formula & symmetry & case & method & remark & result \\
\hline
MoN & Pnma, orthorhombic & Cu impurity, Δμi ≤ 0 and vacancy E_f ≥ 0 as the only bounds on the rich limits, no limits from other compounds & r2SCAN & this method missed its lab check; the perfect host can distort, which makes this less sure; this route is in doubt & activation energy for Mo-vacancy-mediated diffusion at equilibrium under Mo-rich conditions, referenced to the most stable site 3.27 eV; activation energy for Mo-vacancy-mediated diffusion at equilibrium under N-rich conditions, referenced to the most stable site 2.24 eV \\
MoSi2 & I4/mmm, tetragonal & Pt impurity, Δμi ≤ 0 and vacancy E_f ≥ 0 as the only bounds on the rich limits, no limits from other compounds & optB86b-vdW on r²SCAN geometries & the same calculation in r2SCAN missed its lab check; may not be converged with the cell's size; this route is in doubt & activation energy for Mo-vacancy-mediated diffusion at equilibrium under Mo-rich conditions, referenced to the most stable site 9.74 eV; activation energy for Si-vacancy-mediated diffusion at equilibrium under Mo-rich conditions, referenced to the most stable site 2.15 eV; activation energy for Mo-vacancy-mediated diffusion at equilibrium under Si-rich conditions, referenced to the most stable site 7.82 eV; activation energy for Si-vacancy-mediated diffusion at equilibrium under Si-rich conditions, referenced to the most stable site 4.36 eV \\
Mo2N & I41/amd & dissolved Ni, rich limits set by the pure elements or spontaneous vacancies, ignoring other compounds & optB86b-vdW on r²SCAN geometries & the same calculation in r2SCAN missed its lab check; the host's order may not be its lowest; the perfect host can distort, which makes this less sure; may not be converged with the cell's size; this route is in doubt & activation energy for Mo-vacancy-mediated diffusion at equilibrium under Mo-rich conditions, referenced to the most stable site 3.00 eV; activation energy for Mo-vacancy-mediated diffusion at equilibrium under N-rich conditions, referenced to the most stable site 2.75 eV \\